DFT-r2SCAN gives Sn3AuCa3 (C2/m, #12) a bulk modulus of 50 GPa. Meep, on r²SCAN gives L21 AlTiCo2 a wire-grid extinction ratio at 365 nm of 42.7 dB and a wire-grid transmittance at 365 nm of 63 %. r²SCANh gives gamma-Ta2Ba4O9 (P6_3/m, #176) a computed least direct gap of 5.43 eV, a computed band gap with spin-orbit coupling of 5.42 eV, a density of 6.62 g/cm³ and an energy above competing phases of -16 meV/atom. DFT-r2SCAN predicts that ordered ZnGe0.5Si0.5As2 (I-4, #82) has a lattice thermal conductivity in its best direction at 300 K by the Boltzmann equation in r2SCAN of 19.43 W/(m K). DFT-r2SCAN gives KRbCO3 (C2/c, #15) a computed band gap of 4.56 eV. DFT-r2SCAN predicts that the (10-14) surface of Y2NiP2 (P63/mmc) (no spin) has a surface energy of 1.34 J/m2. DFT-r2SCAN gives La3BiO6 (P21/c) a formation energy of -3.01 eV/atom. DFT-r2SCAN gives A15 Mo3Ge a formation energy of -0.15 eV/atom. Measurements on Mo3Ge (Pm-3n) find a formation enthalpy of -21 kJ/mol.